According to PBEsol, a neutral Bi-on-Te antisite defect (Bi_{Te}) (site 1 of 2) in Y6Ge2BiTe3 (space group C2/m, No. 12) (36-atom cell, chemical potentials of the pure elements) (remark: doubtful: it relaxed to a cell whose proportions differ from the given one's by over 8%) has a ΔE_f of 1.17 eV.
According to r²SCAN, a neutral In vacancy defect (Vac_{In}) in a sheet of InNbO3 (30-atom cell, chemical potentials of the pure elements) has a ΔE_f of 1.43 eV.
According to PBEsol, a neutral Ga vacancy defect (Vac_{Ga}) (site 5 of 5) in Ga5AlNP5 (space group Pm, No. 6) (24-atom cell, chemical potentials of the pure elements) (remark: doubtful) has a ΔE_f of 4.10 eV.
According to HSE06, a neutral Mg interstitial (Mg_{i}) in MgPb2SnS4 (space group P-1, No. 2) (32-atom cell, chemical potentials of the pure elements) (remark: doubtful: it includes the strain energy of another functional's geometry) has a ΔE_f of 1.13 eV.
At the r²SCAN level, a neutral S interstitial (S_{i}) in Cd4SSe3 (space group Pm, No. 6) (32-atom cell, chemical potentials of the pure elements) shows a ΔE_f of 1.43 eV.
At the optB86b-vdW level, a neutral N-on-C antisite (next to 6 Ti) in HfTi2C2N (space group P3m1) (54-atom cell, from the pure elements) (remark: doubtful: it includes the strain energy of another functional's geometry) shows a ΔE_f of -1.91 eV.
At the SG4 level, a neutral Si vacancy defect (Vac_{Si}) (site 3 of 3) in SnGe12Si3 (space group P3m1, No. 156) (64-atom cell, chemical potentials of the pure elements) (remark: doubtful: it includes the strain energy of another functional's geometry) shows a ΔE_f of 1.96 eV.
At the r²SCAN level, a neutral Y-on-Pd antisite defect (Y_{Pd}) (site 4 of 4) in Y2TaPd9 (space group P4/mmm, No. 123) (24-atom cell, chemical potentials of the pure elements) shows a ΔE_f of 2.15 eV.
At the HSE06 level, a neutral N interstitial (N_{i}) in BaCaIr2N2 (space group P-4m2, No. 115) (24-atom cell, chemical potentials of the pure elements) (remark: doubtful: it includes the strain energy of another functional's geometry) shows a ΔE_f of 1.75 eV.
At the HSE06 level, a neutral Nb vacancy defect (Vac_{Nb}) in LiAg2NbSe4 (space group P-42m, No. 111) (32-atom cell, chemical potentials of the pure elements) (remark: doubtful: it includes the strain energy of another functional's geometry) shows a ΔE_f of 5.66 eV.
At the optB86b-vdW level, a neutral S interstitial (S_{i}) in Hg4S2SeTe (space group Pmm2, No. 25) (32-atom cell, chemical potentials of the pure elements) (remark: doubtful: it includes the strain energy of another functional's geometry) shows a ΔE_f of 0.35 eV.
According to r²SCAN, a neutral Ta-on-Ti antisite defect (Ta_{Ti}) in Ti2TaNbC4 (space group Pmmm, No. 47) (32-atom cell, chemical potentials of the pure elements) has a ΔE_f of 0.64 eV.
According to MACE-MPA-0 (machine-learned potential), a neutral As-on-Te antisite (6-fold site) in a sheet of As2Te3 (35-atom cell, As-rich) has a ΔE_f of 0.72 eV.
According to N12, a neutral N interstitial (N_{i}) in HfTi5Nb2N8 (space group I4/mmm, No. 139) (32-atom cell, chemical potentials of the pure elements) (remark: doubtful: it includes the strain energy of another functional's geometry) has a ΔE_f of 3.21 eV.
According to MACE-MPA-0 (machine-learned potential), a neutral Te-on-S antisite defect (Te_{S}) (next to 3 Hf) in Hf2ZrS4Te2 (space group P-3m1, No. 164) (36-atom cell, chemical potentials of the pure elements) (remark: doubtful: it includes the strain energy of another functional's geometry) has a ΔE_f of 1.44 eV.
At the r2SCAN+D3(BJ)-ATM level, a neutral Ti vacancy defect (Vac_{Ti}) (site 1 of 3) in Ti3Cu4In (space group P4/mmm, No. 123) (32-atom cell, chemical potentials of the pure elements) shows a ΔE_f of 2.41 eV.